Simulation summary

| Crystal | Space group | Method | Remark | Formation energy [eV/atom] |
|---|---|---|---|---|
| TaNb$_{2}$Si$_{6}$ | C222, No. 21 | OFR2 | doubtful: it includes the strain energy of another functional's geometry | -0.50 |